hexagonal BN [P-6m2], carbon dopant on a nitrogen site (C_N) (site 1 of 2), C doping level: 3.12% / r2SCAN+rVV10 / lattice constant a: 2.507 angstrom / cell length c: 6.499 angstrom / average distance from the dopant site to its 3 nearest neighbors: 1.507 angstrom / atomic volume change ΔΩ/Ω0: 0.394 %
monoclinic GaAl3N4 [Cm] / GGA-PBE / lattice constant a: 11.53 angstrom / b-axis lattice constant: 3.150 angstrom / cell length c: 5.453 angstrom / ρ: 3.931 g/cm^3 / average distance from each atom to its closest neighbor: 1.909 angstrom / angle between the a and c axes of the conventional cell: 118.2 °
orthorhombic Li2MnFeO4 [Pmm2], magnesium dopant on a lithium site (Mg_Li) (site 2 of 2), Mg doping level: 12.5% / GGA-PBEsol / lattice constant a: 2.838 angstrom / b-axis lattice constant: 4.163 angstrom / cell length c: 5.828 angstrom / average distance from the dopant site to its 6 nearest neighbors: 2.046 angstrom / atomic volume change ΔΩ/Ω0: 5.480 %
MgZn3O4 [Pm], Al substituting for Zn (site 2 of 3), 8.33% Al / GGA-PBEsol / lattice constant a: 5.196 angstrom / b-axis lattice constant: 3.250 angstrom / cell length c: 5.615 angstrom / average distance from the dopant site to its 4 nearest neighbors: 1.802 angstrom / atomic volume change ΔΩ/Ω0: -0.024 %